formula	space group	case	method	remark	result
La-Y-Ga compound LaY2Ga	P4/mmm	-	PBEsol	-	elastic tensor component C13 33.02 GPa; elastic tensor component C33 53.54 GPa; elastic tensor component C44 41.69 GPa; intraband plasma frequency ωp (isotropic average) 3.673 eV; unscreened plasma energy in the basal plane 3.878 eV; c-axis Drude plasma frequency 3.224 eV
lithium iridium sulfide LiIrS2	P-3m1	-	TASK	doubtful	CBM effective mass 0.62 m_e
Mg2Hg4Se5S	Cm	+1.5% biaxial strain in the (100) plane, other dimensions held	HSE06	-	calculated smallest valence-to-conduction band gap at the same k-point 1.042 eV; ΔE vs. the undeformed cell 4.319 meV per atom; average of the two in-plane principal stresses (tension taken as positive) 1.612 GPa
Hf-Zr-Ta-Mn compound Hf2ZrTa3Mn6	Cmmm	-	optB88-vdW	-	magnetic moment 0.06 μB per atom
Ta-Pd compound TaPd2	Immm	uniaxial strain ∥ [001]: -2.25%	PBEsol	-	calculated VBM–CBM gap 0.00 eV
calcium iridium hydride Ca2IrH5	I4mm	-	SOGGA	-	CBM effective mass 0.60 m_e
GaIn2As2Sb	P-3m1	-	r2SCAN	-	E_f -0.06 eV per atom
Mg5SSe4	Immm	at p = 6 GPa	r2SCAN	-	mean atomic volume 18.4 Å³ per atom
V-Ni-Ir-Pt compound VNiIrPt	Pmmm	-	PET-OMat-S (machine-learned potential)	without LO-TO splitting	highest-frequency Γ mode without LO–TO splitting 229 cm^-1
Al3In4PAs6	R3m	-	r2SCAN+D3(BJ)	-	reciprocal of the direction-averaged inverse hole effective mass 0.190 m_e
Ga2Ag2GeO6	C2/m	-	HISS	without LO-TO splitting	highest-frequency Γ mode without LO–TO splitting 712 cm^-1
Mg-Pt compound MgPt5	Cmmm	-	PBEsol	-	ΘD (elastic) 306.4 K